compound, symmetry, case, functional, result
Ca2Sn3O8, C2/m, "(110) surface, ending in O over O and Ca, from the bulk band edges", r²SCAN, IP 6.9 eV
GeSSe (Se fraction 0.5), No. 62, randomly mixed alloy, HSE06, "energy gap E_g from the VBM to the CB valley at k ≈ (0, 0.36, 0) 1.54 eV; energy gap E_g from the VBM to the CB valley at k ≈ (0, 0.48, 0.09) 1.59 eV; energy gap E_g from the VBM to the CB valley at k ≈ (0, 0.38, 0.22) 1.61 eV"